DFT results

tetragonal Cu₂MgSnTe₄ in P4̄2m | r2SCAN | a 6.221 Å | lattice constant c 6.196 Å
hexagonal BaFeO₃, Ba-site Y (site 2 of 2), 1 in 6 | r2SCAN | a 5.607 Å | lattice constant c 13.78 Å | average bond length at the dopant site (12 nearest neighbors) 2.730 Å | ΔV_atom/V_atom 0.138 %
tetragonal Ca₄InSb in P4/mmm, Sb-site Cd, 1 in 4 | r2SCAN | a 5.378 Å | lattice constant c 7.490 Å | average bond length at the dopant site (8 nearest neighbors) 3.304 Å | ΔV_atom/V_atom 0.792 %
monoclinic silver metaantimonate (AgSbO₃) in C2/m | r2SCAN | a 5.392 Å | b-axis length 9.200 Å | lattice constant c 6.249 Å
monoclinic gold (Au) in C2/m | PBEsol | a 4.965 Å | b-axis length 2.866 Å | lattice constant c 7.362 Å | crystal density 19.21 g/cm³ | average nearest-neighbor distance ⟨d_NN⟩ 2.866 Å | angle between the a and c axes of the conventional cell 102.8 deg [expt.: Au (fcc, Fm-3m): density = 19.32 g/cm³ (273 K)]
orthorhombic BeCd₂Te₃ in Cmc2₁ | HSE06 | a 13.21 Å | b-axis length 7.640 Å | lattice constant c 7.192 Å | crystal density 5.641 g/cm³ | average nearest-neighbor distance ⟨d_NN⟩ 2.574 Å | average distance from Be to its 4 nearest neighbors 2.457 Å
trigonal Bi₂Sb₄Te₉ in P3m1, Sb-site Pb (site 2 of 4), 1 in 12 | r²SCAN+D3(BJ) | a 4.316 Å | lattice constant c 31.19 Å | average bond length at the dopant site (6 nearest neighbors) 3.207 Å | ΔV_atom/V_atom -0.071 %
tetragonal Ag₃Al₄GaLa₂ in P4̄m2, Ga-site Pb, 1 in 4 | r2SCAN | a 4.436 Å | lattice constant c 10.86 Å | average bond length at the dopant site (4 nearest neighbors) 2.804 Å | ΔV_atom/V_atom 1.237 %
orthorhombic Au₂BaCa₂ in Cmc2₁ | r2SCAN | a 4.390 Å | b-axis length 14.83 Å | lattice constant c 9.736 Å
trigonal Cd₅HgS₂Se₄ in P3 | r2SCAN | a 7.418 Å | lattice constant c 6.992 Å
rhombohedral BeTe₅Zn₄ in R3m, Zn-site Ga (site 3 of 4), 1 in 16 | r2SCAN | a 4.271 Å | lattice constant c 52.53 Å | average bond length at the dopant site (4 nearest neighbors) 2.756 Å | ΔV_atom/V_atom 0.954 %
tetragonal Hg₂Te₃Zn in I4̄m2 | r2SCAN | a 4.522 Å | lattice constant c 19.39 Å